a mean-field microkinetic model on RPBE//rev-vdW-DF2 (worse than guessing on published processes) run on thermal AB-cycle ALD of NiSi2 (A = Ni(CH2CHCH2)2, B = SiH3Cl) on Si-terminated NiSi2(111), doses: 10 Pa for 2 s then 100 Pa for 10 s, with 5 s purges (remark: this model missed its lab check; growth from the precursor alone may be false; the model has no sink for the precursor's carbon, so any that stays limits growth; saturation is unsure, as dense layers rebuild the surface; no growth of NiSi2, with solid SiC favoured; that may be false, as this functional puts deposition too far uphill) finished: net Ni growth per cycle (100 °C) = 0.00 atoms/nm², net Si growth per cycle (100 °C) = 0.00 atoms/nm²
a mean-field microkinetic model on rev-vdW-DF2 (worse than guessing on published processes) run on thermal ALD of NiSi on Ni/Si-terminated NiSi(111) from Ni(iPr-amd)2, then SiH2I2, doses: 10 Pa for 2 s then 100 Pa for 10 s, with 5 s purges, iPr-amd: N,N'-diisopropylacetamidinate (remark: this model missed its lab check; growth from the precursor alone may be false; the precursor already loosens a ligand as it lands; the model has no sink for the precursor's carbon, so any that stays limits growth; some by-products' volatility is assumed; no growth of NiSi, with solid C favoured; that may be false, as this functional puts deposition too far uphill) finished: net Ni growth per cycle (200 °C) = 0.00 atoms/nm², net Si growth per cycle (200 °C) = 0.00 atoms/nm²
a mean-field microkinetic model on rev-vdW-DF2 (worse than guessing on published processes) run on thermal ALD of Ni2Si on Ni-terminated δ-Ni2Si(100) (axes b < a < c) from Ni(iPr-amd)2, then SiCl4, then H2, doses: 10 Pa for 2 s then 100 Pa for 10 s then 100 Pa for 10 s, with 5 s purges, iPr-amd: N,N'-diisopropylacetamidinate (remark: this model missed its lab check; growth from the precursor alone may be false; the model has no sink for the precursor's carbon, so any that stays limits growth; unlimited, CVD-like growth from an endless supply of gas, off the film's composition, with solid C favoured) finished: net Ni growth per cycle (200 °C) = 31 atoms/nm², net Si growth per cycle (200 °C) = 0.57 atoms/nm², net Ni growth per cycle (300 °C) = 39 atoms/nm², net Si growth per cycle (300 °C) = 1.6 atoms/nm²